Compound & Symmetry & Case & Functional & Calculated min. direct gap [eV] \\
\hline
BaZnOS & Pca21 & (100) surface, 12.5 Å film & HSE06 & 3.157 \\